transition structure for formation of SnHCl and SiCl(CH3)3 via gas-phase ligand exchange of SnCl2 with SiH(CH3)3, via the spin-singlet route; ωB97X-D3(BJ); length of the Sn-Cl bond being cleaved 2.53 Å; Mayer bond order (MBO) of the Sn–Cl bond being broken 0.57; length of the Si-H bond being cleaved 1.78 Å; Mayer bond order (MBO) of the Si–H bond being broken 0.39; distance between the Sn and H atoms of the bond being made 1.85 Å; forming-bond Sn-H Mayer BO 0.53
reaction intermediate of SnCl2 + Ga(CH3)3 → Sn(CH3)Cl + Ga(CH3)2Cl (ligand exchange, gas phase), 2S+1 = 1, both reactant-side and product-side bonds present; ωB97X-D3(BJ); d(Sn–Cl) for the bond broken by the reaction 2.51 Å; Mayer bond order of the Sn–Cl bond broken in the reaction 0.64; d(Ga–C) for the bond broken by the reaction 2.11 Å; Mayer bond order of the Ga–C bond broken in the reaction 0.63; d(Sn–C) for the bond formed by the reaction 2.60 Å; tin-carbon bond order from Mayer analysis for the bond that the reaction forms 0.46